According to GGA-PBEsol, Rb2K2CdP2 [#166] has a hole mass (harmonic mean over directions) of 1.897 m_e, a shear modulus (Hill average) of 7.88 GPa, a Young's modulus (Hill average) of 20.35 GPa, an elastic constant C11 of 28.56 GPa and an elastic constant C12 of 11.19 GPa. According to PBEsol+DMFT, Ta2W9Mo [P-3m1] (-0.8% biaxial strain in the (11-20) plane) has a calculated band gap of 0.00 eV. At the WC level, Ag2CuIn [#156] shows a mean Fermi velocity of 11.13 10⁵ m/s. According to HLE16, RbAu2As [#63] has a calculated smallest direct gap of 1.219 eV. According to r²SCAN, Ca8InN4 [R-3m] has a volume of 26.1 Å³ per atom. In experiments on CdS (wurtzite, P63mc) at ambient pressure, the band gap is 2.41 eV (300 K). At the r2SCANh level, CdS (cadmium sulfide) [#160] (at 1.5 GPa) shows a calculated smallest direct gap of 2.239 eV. According to HSE, InTlF6 [#143] has a volume of 16.7 Å³ per atom. According to r²SCAN, ordered Ge0.2Si0.8C [#156] has a bulk modulus of 220 GPa. At the PBEsol+DMFT level, NiAu2 [#12] (at 16 GPa) shows a largest lasting moment of a d shell in the paramagnet of 0.313 μB, a largest instantaneous moment of a d shell of 1.000 μB and a mass enhancement of the quasiparticles of 2.066. According to HSE, Al2B3N3P2 [#160] (remark: doubtful: it includes the strain energy of another functional's geometry) has an energy of formation of -0.41 eV per atom. According to r²SCAN, Ti4MoCu3 [#123] (uniaxial strain ∥ [100]: -1.6%) has a net moment of 0.29 μB per atom. At the HSE level, Mo2IrO6 [P-3m1] (remark: not the ground state) shows an energy of formation of -1.28 eV per atom.